Computed values

## a free-standing (112) film of 6 cation layers cut from anatase (I41/amd) TiO2, bare
r2SCAN+rVV10 results
remark: not checked against measurements; these methods wrongly put other TiO2 phases below rutile
excess energy over the rutile-type (P42/mnm) bulk crystal: 353.7 meV per cation
energy of the parent bulk crystal relative to bulk rutile (P42/mnm): -4.3 meV per cation